First-principles data

| Crystal | Case | Functional | Remark | Result |
|---|---|---|---|---|
| Ge-substituted Pca2₁ ZrO₂, 6.25% of cation sites | (111) film at +2% biaxial strain, one quasi-random Zr30Ge2O64 cell, uniform polarization reversal with oxygen crossing the cation planes, through Pbcm | r²SCAN | not checked against measurements; the polar phase is strongly distorted | ferroelectric switching barrier 201.1 meV per formula unit; energy of the switched state referenced to the as-built state, dopants staying on the same sites 8.3 meV per formula unit; switched charge density along c divided by two (Ps) 86.3 μC/cm² |
| polar orthorhombic HfO₂ (space group 29) with cation-site Mg at 3.12% and compensating O vacancies on 1.56% of the O sublattice | (001) film at -3% biaxial strain, one quasi-random Hf31MgO63 cell, uniform polarization reversal through the tetragonal structure | HSE06 on r²SCAN+rVV10 geometries | not checked against measurements | ferroelectric switching barrier 66.2 meV per formula unit |
| wurtzite-structure Ga₀.₇₅Sc₀.₂₅N with 50% of its cation sites occupied by Al | stress-free, one quasi-random Al24Sc12Ga12N48 cell, lowest unconstrained path found for polarization reversal in 48 formula units | LDA | not checked against measurements | ferroelectric switching barrier 79.1 meV per formula unit |
| polar orthorhombic (Pca21) HfO2 with Y on 3.12% of the cation sites, Gd on 3.12% of the cation sites and compensating vacancies on 1.56% of the O sites | stress-free, one quasi-random Hf30YGdO63 cell, uniform polarization reversal through the tetragonal structure | r²SCAN+rVV10 | not checked against measurements; the tetragonal structure is distorted | ferroelectric switching barrier 69.5 meV per formula unit; energy of the switched state referenced to the as-built state, dopants staying on the same sites 21.4 meV per formula unit; switched charge density along c divided by two (Ps) 49.1 μC/cm² |
| o-HfO₂ (Pca2₁, polar) | (111) film at 0% biaxial strain, uniform polarization reversal through the tetragonal structure | r²SCAN | not checked against measurements | ferroelectric switching barrier 85.0 meV per formula unit; switched charge density along c divided by two (Ps) 52.1 μC/cm² |
| polar orthorhombic (Pca21) Hf0.5Zr0.5O2 with La on 6.25% of the cation sites and compensating vacancies on 1.56% of the O sites | (111) film at -1% biaxial strain, one quasi-random Hf15Zr15La2O63 cell, uniform polarization reversal with the polar and spacer layers swapping roles | HSE06 on r²SCAN+rVV10 geometries | not checked against measurements | ferroelectric switching barrier 47.4 meV per formula unit |
| polar orthorhombic (Pca21) Hf0.5Zr0.5O2 with Gd on 3.12% of the cation sites, Ga on 3.12% of the cation sites and compensating vacancies on 1.56% of the O sites | stress-free, one quasi-random Hf15Zr15GdGaO63 cell, uniform polarization reversal through the tetragonal structure | HSE06 on r²SCAN+rVV10 geometries | not checked against measurements | ferroelectric switching barrier 36.3 meV per formula unit |
| wurtzite GaN with B on 8.33% of the cation sites | (0001) film at +3% biaxial strain, one quasi-random Ga44B4N48 cell, lowest unconstrained path found for polarization reversal in 48 formula units | r²SCAN | not checked against measurements | ferroelectric switching barrier 94.6 meV per formula unit |
| wz-GaN:Sr,Sn with 25% Sr and 25% Sn as percentages of all cation sites | stress-free, one quasi-random Ga24Sr12Sn12N48 cell, lowest unconstrained path found for polarization reversal in 48 formula units | r²SCAN+rVV10 | not checked against measurements; a structure has almost no gap, so the k-mesh may be too coarse | ferroelectric switching barrier 41.2 meV per formula unit |
| polar orthorhombic (Pca2_1) ZrO₂, La on 3.12% of cation sites, Y on 3.12% of cation sites, compensating O vacancies on 1.56% of O sites | stress-free, one quasi-random Zr30LaYO63 cell, uniform polarization reversal with the polar and spacer layers swapping roles | HSE06 on r²SCAN+rVV10 geometries | not checked against measurements | ferroelectric switching barrier 35.9 meV per formula unit |
| polar orthorhombic Hf₀.₅Zr₀.₅O₂ (space group 29) with cation-site Y at 6.25% and compensating O vacancies on 1.56% of the O sublattice | stress-free, one quasi-random Hf15Zr15Y2O63 cell, lowest unconstrained path found for polarization reversal in 32 formula units | r²SCAN | not checked against measurements | ferroelectric switching barrier 41.2 meV per formula unit |
| polar orthorhombic (Pca21) Hf0.5Zr0.5O2 with Y on 12.5% of the cation sites and Nb on 12.5% of the cation sites | stress-free, one quasi-random Hf12Zr12Y4Nb4O64 cell, uniform polarization reversal with the polar and spacer layers swapping roles | r²SCAN+rVV10 | not checked against measurements; another path to the same state is lower | ferroelectric switching barrier 73.2 meV per formula unit |
| polar orthorhombic Hf₀.₅Zr₀.₅O₂ (space group 29) with cation-site Mg at 3.12% and compensating O vacancies on 1.56% of the O sublattice | (111) film at -1% biaxial strain, one quasi-random Zr16Hf15MgO63 cell, uniform polarization reversal through the tetragonal structure | PBEsol | not checked against measurements | ferroelectric switching barrier 48.6 meV per formula unit; energy of the switched state referenced to the as-built state, dopants staying on the same sites 11.3 meV per formula unit; switched charge density along c divided by two (Ps) 51.8 μC/cm² |
| polar orthorhombic HfO₂ (space group 29) with cation-site Al at 6.25% and compensating O vacancies on 1.56% of the O sublattice | (111) film at -1% biaxial strain, one quasi-random Hf30Al2O63 cell, uniform polarization reversal through the tetragonal structure | LDA | not checked against measurements; the tetragonal structure is distorted | ferroelectric switching barrier 50.2 meV per formula unit; energy of the switched state referenced to the as-built state, dopants staying on the same sites 34.6 meV per formula unit; switched charge density along c divided by two (Ps) 48.9 μC/cm² |
| wz-GaN with Si and compensating vacancies on 18.8% and 6.25% of the cation lattice sites, respectively | stress-free, one quasi-random Ga36Si9N48 cell, lowest unconstrained path found for polarization reversal in 48 formula units | r²SCAN | not checked against measurements | ferroelectric switching barrier 89.9 meV per formula unit |
| HfO₂:(Al,Nb) in the polar Pca2₁ phase, on 3.12% and 3.12% of cation sites respectively | stress-free, one quasi-random Hf30AlNbO64 cell, uniform polarization reversal through the tetragonal structure | PBEsol | not checked against measurements; the tetragonal structure is distorted | ferroelectric switching barrier 64.1 meV per formula unit; energy of the switched state referenced to the as-built state, dopants staying on the same sites -0.6 meV per formula unit; switched charge density along c divided by two (Ps) 52.4 μC/cm² |